Task: estimate the rev-vdW-DF2 result for the band of the Si-O stretch of OH bonded to Hf and Si (mixed with the torsion of OH bonded to Si; 2 modes per cell) at the reacting site before the step Hf-O-H* + ZnEt2 → Hf-O-ZnEt* + C2H6 (earlier: HfCl4 binds at O-H and loses Cl as HCl, then H2O replaces the grafted group's Cl with OH, releasing HCl (three times)) on OH-terminated α-cristobalite SiO₂(101) with 4.9 single Si-OH groups per nm² (1.6 nm² surface cell) (remark: not checked against measurements).
Answer: infrared intensity (per cell, field normal to the surface) 27 km/mol

Q: What does r²SCAN+rVV10 give for the band of the O-C stretch of CH bonded to two C and O (mixed with the C-C stretch of CH3 bonded to C; one mode per cell) at the reacting site before the step O-AlMe(OiPr)* + H2O → O-Al(OH)(OiPr)* + CH4 (earlier: AlMe2(OiPr) monomer binds at O-H and loses Me as CH4) on InGaZnO₄ (amorphous, surface OH: 6.9 nm⁻²) (1.2 nm² surface cell) (remark: not checked against measurements; one small patch, and a learned potential made the glass)?
A: The infrared intensity (per cell, field normal to the surface) is 19 km/mol.

Task: estimate the rev-vdW-DF2 result for the band of the umbrella of CH3 bonded to Al (one mode per cell) at the reacting site after the step AlMe3 → AlMe2* + Me* on Ru(0001), with a quarter layer of O in hcp hollows (2×2) (1.0 nm² cell) (remark: not checked against measurements; the product may have lower forms).
Answer: infrared intensity (per cell, field normal to the surface) 2.4 km/mol

Q: What does r²SCAN+rVV10 give for the band of the bend of OH bonded to two Hf (the lower in wavenumber of 2 such; 2 modes per cell) at the reacting site after the step O-H* + MoF6 → O-MoF5* + HF on hydroxylated m-HfO₂(1̄11) with 2.3 terminal and 2.3 bridging OH groups per nm² (1.3 nm² surface cell) (remark: not checked against measurements; other bonds also changed, which the equation doesn't show; the product may have lower forms)?
A: The infrared intensity (per cell, field normal to the surface) is 28 km/mol.

Q: What does r²SCAN+rVV10 give for the band of the wag of NH2 bonded to Al (mixed with the rock of NH2 bonded to Al; Al-N stretch of NH2 bonded to Al; the highest in wavenumber of 4 such; one mode per cell) on NH₂/NH₃-terminated AlN(0001) (3:1 ratio, all surface Al atoms capped) (1.0 nm² surface cell) (remark: not checked against measurements; the slab has an unscreened polarization field)?
A: The infrared intensity (per cell, field normal to the surface) is 0.6 km/mol.

Task: estimate the rev-vdW-DF2 result for the band of the bend of SiH bonded to four Si (2 modes per cell) at the reacting site after the step SiH4(g) → SiH3* + H* (at an adatom and the nearest rest atom (bare Si and bare Si)) on 2×2 adatom structure of clean Si(111) (1.5 nm² surface cell) (remark: not checked against measurements; the product may have lower forms).
Answer: infrared intensity (per cell, field normal to the surface) 0.0 km/mol

Q: What does GGA-PBEsol give for the band of the in-plane vibration of H bonded to three Ir (the 2nd highest in wavenumber of 3 such; one mode per cell) at the reacting site after the step SiH3* → SiH2* + H* (earlier: SiH4 dissociates at its bond to H) on pristine Ir(111) slab (1.0 nm² surface cell) (remark: not checked against measurements; one H had left the Si atom beforehand, which the equation doesn't show; the product may have lower forms)?
A: The infrared intensity (per cell, field normal to the surface) is 0.1 km/mol.

Q: What does rev-vdW-DF2 give for the band of the rock of NH2 bonded to Si (2 modes per cell) at the reacting site before the step N-H* + SiMe3Cl → N-SiMe2Cl* + CH4 on β-Si₃N₄(0001) with 6.0 NH₂/nm² and 6.0 NH/nm² (1.5 nm² surface cell) (remark: not checked against measurements; less sure, as it couples to atoms that were held)?
A: The infrared intensity (per cell, field normal to the surface) is 3.7 km/mol.

Task: estimate the r²SCAN+rVV10 result for the band of the rock of CH3 bonded to Si (the highest in wavenumber of 3 such; 3 modes per cell) at the reacting site after the step SiMe3(NMe2) → SiMe3* + NMe2* on pristine Au(111) slab (1.2 nm² surface cell) (remark: not checked against measurements; the real surface's full reconstruction is left out; the product may have lower forms).
Answer: infrared intensity (per cell, field normal to the surface) 75 km/mol

Q: What does r²SCAN+rVV10 give for the band of the Al-O stretch of OH bonded to two Al (one mode per cell) at the reacting site before the step O-HfCl3* + H2O → O-HfCl2(OH)* + HCl (earlier: HfCl4 binds at O-H and loses Cl as HCl) on hydroxylated α-Al₂O₃(0001) slab bearing 15.3 bridging OH per square nanometer of surface (1.4 nm² surface cell) (remark: not checked against measurements; less sure, as it couples to atoms that were held)?
A: The infrared intensity (per cell, field normal to the surface) is 6.5 km/mol.

Task: estimate the rev-vdW-DF2 result for the band of the Hf-O stretch of O bonded to Hf and two Zr (mixed with the skeletal bend at Zr bonded to seven O; one mode per cell) at the reacting site before the step HfCl3* → HfCl2* + Cl* (earlier: HfCl4 dissociates at its bond to Cl) on m-ZrO₂(1̄11) surface without adsorbates (1.3 nm² surface cell) (remark: not checked against measurements).
Answer: infrared intensity (per cell, field normal to the surface) 100 km/mol

Task: estimate the r²SCAN+rVV10 result for the band of the scissor of SH2 bonded to Zn (3 modes per cell) at the reacting site before the step S-H* + HfCl4 → S-HfCl3* + HCl on zinc-blende ZnS(110), with one H2S for each top Zn, a third of them split into SH and H (1.2 nm² cell) (remark: not checked against measurements).
Answer: infrared intensity (per cell, field normal to the surface) 2.5 km/mol

Task: estimate the GGA-PBEsol result for the band of the rock of CH3 bonded to Si (mixed with the antisymmetric Si-C stretch of CH3 bonded to Si; the 2nd highest in wavenumber of 3 such; 2 modes per cell) at the reacting site after the step O-H* + SiMe3(NMe2) → O-SiMe3* + HNMe2 on Si₀.₅Ge₀.₅(100) with OH bonded to each dimer's Si and H bonded to its Ge, alternating from side to side along the dimer row (1.2 nm² surface cell) (remark: not checked against measurements; one random arrangement of the alloy; the product may have lower forms).
Answer: infrared intensity (per cell, field normal to the surface) 6.7 km/mol

Task: estimate the r²SCAN+rVV10 result for the band of the Ga-O stretch of O bonded to Ga and Si (mixed with the Si-O stretch of O bonded to Ga and Si; one mode per cell) at the reacting site after the step O-H* + SiMe3(NMe2) → O-SiMe3* + HNMe2 on OH/H-terminated GaAs(110) (one OH on each surface Ga, one H on each surface As) (1.4 nm² surface cell) (remark: not checked against measurements; the product may have lower forms).
Answer: infrared intensity (per cell, field normal to the surface) 0.3 km/mol

Task: estimate the rev-vdW-DF2 result for the band of the symmetric C-H stretch of CH3 bonded to N (one mode per cell) at the reacting site after the step SiMe3(NMe2) → SiMe3* + NMe2* on (2×1)-O on Mo(110), 0.5 ML, threefold hollow adsorption (1.1 nm² surface cell) (remark: not checked against measurements; the product may have lower forms).
Answer: infrared intensity (per cell, field normal to the surface) 5.6 km/mol

Q: What does r²SCAN+rVV10 give for the band of the antisymmetric Ti-N stretch of NH bonded to three Ti (mixed with the antisymmetric Ti-N stretch of N bonded to Mo and three Ti; 13 modes per cell) at the reacting site after the step N-H* + MoO2Cl2 → N-MoO2Cl* + HCl on TiN(111) with a full layer of NH in place of the next N layer (0.9 nm² surface cell) (remark: not checked against measurements; an idealized termination; the product may have lower forms; less sure, as it couples to atoms that were held)?
A: The infrared intensity (per cell, field normal to the surface) is 0.9 km/mol.

Q: What does r²SCAN+rVV10 give for the band of the symmetric Mo-F stretch of F bonded to two Co and Mo (mixed with the symmetric Co-F stretch of F bonded to two Co and Mo; one mode per cell) at the reacting site after the step MoF6 → MoF5* + F* on pristine Co(0001) slab (0.8 nm² surface cell) (remark: not checked against measurements; the product may have lower forms)?
A: The infrared intensity (per cell, field normal to the surface) is 0.8 km/mol.